Calculated properties

We ran PBEsol ΔSCF on r2SCAN geometries on Li on Ga's site next to interstitial H in beta-Ga2O3 (C2/m) (charge -1, on the Ga site with 4 O at 1.84 to 1.87 Å, atom: O with 1 H at 0.97 Å, 2 Ga at 1.99 Å and 1 Li at 2.05 Å, 1.0 Å from the defect) (remark: such values missed their lab check) and found that its O 1s core-level shift relative to the same site in the perfect crystal is 1.06 eV and its O 1s BE shift referenced to the mean over O sites in the pristine host is 0.84 eV.
When an O atom (of a hydroxyl; neighbours Zn at 2.16 Å (which has 4 O), Zn at 2.19 Å (4 O), Zn at 2.19 Å (4 O); H at 0.974 Å; 0.97 Å from the defect) at interstitial H (charge -1; as a hydroxyl; nearest metals Zn at 2.3 Å, Zn at 2.5 Å, Zn at 2.8 Å, Zn at 3.0 Å and Zn at 3.4 Å) in Ga-Zn-O in the amorphous phase (Ga:Zn at. ratio 1:5) is calculated with r2SCAN ΔSCF (remark: a learned potential made the glass; metals trap two of the electrons, and in HSE06 such forms are almost never as stable as charge +1; includes a lasting rearrangement of the glass; without the cell's charged background, about 0.2 eV higher per unit of positive charge), the ΔBE(O 1s) relative to the O mean in the defect-free film is 0.99 eV.
When Y on Hf's site next to interstitial Cu in monoclinic HfO2 (P21/c) (charge 0, atom: O with 1 Cu at 1.96 Å, 2 Hf at 2.11 to 2.12 Å and 1 Y at 2.32 Å, 2.0 Å from the defect) is calculated with HSE06 ΔSCF on r2SCAN geometries (remark: such values missed their lab check), the O 1s core-level shift relative to the same site in the perfect crystal is 0.10 eV and the O 1s BE shift referenced to the mean over O sites in the pristine host is -0.16 eV.
We ran r2SCAN ΔSCF on HSE06 geometries on an O atom (bonded to 4 Hf at 2.18 to 2.23 Å; 3.1 Å from the defect's centre; 2.6 Å into the monoclinic HfO2 from the interface) at an O vacancy (charge 0; 0.8 Å into the monoclinic HfO2 from the interface) in a stack of monoclinic HfO2(001)/amorphous SiO2 stack (remark: atoms' shifts narrowly missed their lab check; one small model of the interface) and found that its ΔEB(O 1s) relative to the average inside defect-free monoclinic HfO2 is 0.01 eV.